Simulation summary

Calculations on Ca2Cu3Ge2 in C2/m with DFT (r2SCAN) yield a L* value of 80, a CIELAB red-green coordinate a* of -2, a CIELAB b* of 5 and a chroma (C*_ab) of 5.